compound & symmetry & system & functional & remark & result \\
\hline
rock-salt PbSe & Fm-3m & (100) surface & r2SCAN & - & ionization energy 4.61 eV \\
Al2N & Pmn21 & - & r2SCAN & - & energy of formation -1.04 eV/atom \\
marcasite-type nickel diselenide & - & - & r2SCAN & - & largest atomic moment 1.18 μB; magnetisation 0.00 T; lead of parallel spins over the best other order -142 meV per magnetic atom \\
hexagonal InPd$_3$As$_3$ & #194 & - & r²SCAN+rVV10 & - & energy of formation -0.20 eV/atom \\
LaVP2 & P4/nmm & - & r²SCAN+rVV10 & - & density 4.90 g/cm³; energy above competing phases 235 meV/atom; cohesive energy 5.20 eV/atom; states at Fermi level 0.37 per eV per atom \\
ZrRuSe & F-43m & - & r2SCAN & - & density 8.01 g/cm³; energy above competing phases 275 meV/atom \\
LuCr2Ga4 & I4/mmm & - & PBEsol & the magnetic order is undecided & net moment 0.05 μB/atom \\
cubic SnIrMn$_3$ & #198 & - & r2SCAN & - & largest atomic moment 3.98 μB; magnetisation 0.00 T; size of the spin polarisation at Fermi level 0.00 %; lead of parallel spins over the best other order -16 meV per magnetic atom \\
triclinic CuTl$_2$LiSiTe$_4$ & #1 & - & r²SCAN+rVV10 & - & volume 28.0 Å³/atom \\
Y2NiBi4 & P-4m2 & - & r²SCAN+rVV10 & - & density 9.54 g/cm³; cohesive energy 4.02 eV/atom; states at Fermi level 0.428 per eV per atom \\
triclinic AlBiSe$_2$F$_4$ & #2 & - & r²SCAN+rVV10 & - & energy of formation -2.35 eV/atom \\
(1 0 $\bar{1}$)-oriented monoclinic NbMg$_2$Y$_3$N$_6$ surface & #12 & - & r2SCAN & - & surface energy 0.97 J/m2 \\